Calculated properties

Crystal  Symmetry  Theory  Remark  Mixing energy relative to YbHCl and YbHBr in the P4/nmm structure [meV per atom]
tetragonal Yb4H4BrCl3  I4mm, no. 107  TPSS  doubtful: it includes the strain energy of another functional's geometry  11.05